{"formula": "bare (100) face of TiN", "case": "surface Ti atom (bonded to 5 N, and to N of the adsorbate; level with the adsorbate-free surface's top heavy atom) beside the adsorbed product of the step SiH3(NSi2H6) → SiH3* + NSi2H6*, areal coverage of 0.86 per square nanometer", "xc": "PBEsol ΔSCF on r²SCAN+rVV10 geometries", "remark": "its lab check passed, but had no case like this; the program warned about the relaxation's electronic state; its calibration, in a metal, may not carry over; the product may have lower forms", "binding energy of the Ti 2p3/2 photoemission line (zero at the Fermi level, calibrated using one measured line) [eV]": 454.88}
{"formula": "bare anatase TiO2(101)", "case": "surface Ti atom (bonded to 6 O, and to O of the adsorbate; 1.4 Å below the adsorbate-free surface's top heavy atom) beside adsorbed atomic O, coverage 0.86 per nm²", "xc": "HSE06 ΔSCF on r²SCAN+rVV10 geometries", "remark": "its calibration, in a metal, may not carry over; less sure for a transition metal in a compound", "Ti 2p3/2 BE (vs. E_vac of the adsorbate-free surface, one-point calibration to experiment) [eV]": 463.84}
{"formula": "clean C54-TiSi2(001) slab", "case": "surface Ti atom (bonded to 8 Si, and to N of the adsorbate; 0.1 Å above the adsorbate-free surface's top heavy atom) beside reacted ZrCp(NMe2)3 (split into C9H17N2Zr (on Si and Ti) and C2H6N (on Ti)), areal coverage of 0.64 per square nanometer", "xc": "r²SCAN ΔSCF on r²SCAN+rVV10 geometries", "remark": "its lab check passed, but had no case like this; the thin slab distorts; the surface is metastable, as it has a lower form; its calibration, in a metal, may not carry over; other products may be lower", "binding energy of the Ti 2p3/2 photoemission line (zero at the Fermi level, calibrated using one measured line) [eV]": 454.13}